First-principles data

Calculations on polar orthorhombic (Pca21) Hf0.5Zr0.5O2 with Sc on 12.5% of the cation sites and compensating vacancies on 3.12% of the O sites ((111) film at 0% biaxial strain, one quasi-random Hf14Zr14Sc4O62 cell, lowest unconstrained path found for polarization reversal in 32 formula units) with r²SCAN+rVV10 yield a volume per cation at the transition state of 33.29 Å3 and a theoretical electronic band gap (at the transition state) of 4.3 eV.
Calculations on lanthanum-substituted HfO<sub>2</sub> in the ferroelectric o-phase (Pca21) with a cation doping level of 12.5%, a compensating vacancy concentration of 3.12% of O sites and sequential dopant filling of adjacent (001) cation layers (fully relaxed Hf<sub>28</sub>La<sub>4</sub>O<sub>62</sub> supercell) with r²SCAN+rVV10 (remark: the polar phase is strongly distorted) yield a unit-cell volume per cation site of 34.35 Å3 and a mean polar displacement of the anions from their fluorite sites of 0.236 angstrom.